Computed values

Task: estimate the r²SCAN+rVV10 result for the etch step (*O)2(*S)SiF + H(g) → (*O)2SiHF + *S• (H• breaking the Si-S back bond, from the Si side; S in place of one of the site's O neighbours) on α-cristobalite SiO2(101) with 4.9 single silanols per nm² (1.63 nm² cell) (remark: this method missed its lab check on barriers; a lower path may exist; semilocal DFT tends to lower or remove radicals' barriers).
Answer: reaction barrier measured from the adsorbed initial state 0.36 eV, E(TS) − E(separated reactants) 0.28 eV, Ea (reverse) 0.13 eV and overall barrier height (largest energy of any state relative to any preceding state) 0.36 eV